Computed values

Task: estimate the HSE06 on r2SCAN geometries result for an O atom (bonded to 3 In at 2.05 to 2.16 Å) in amorphous indium gallium zinc oxide with an atomic ratio of In:Ga:Zn = 5:1:3 (defect-free, melt-quenched sample 6) (remark: such values missed their lab check; a learned potential made the glass).
Answer: ¹⁷O C_Q 5.93 MHz

Task: estimate the r²SCAN result for densified glassy SiO2 with a single Ir interstitial (charge state 0, averaged over cells) (remark: the glass is a bond-switching model).
Answer: Q_Bader(Ir) at the initial minimum of the migration path -0.10 e, total spin magnetic moment at the initial NEB endpoint 1 Bohr magnetons, shortest interatomic distance to Ir in the initial state of migration 1.93 Å and E_strain(IS) of the amorphous host, migration 5.36 eV